Computed values

r²SCAN gives tetragonal Sr2Au4AlGe3 [P-4m2] a perceptual lightness L* of 77, a CIELAB a* of 1, a b* of 2 and a CIELAB chroma C* of 2.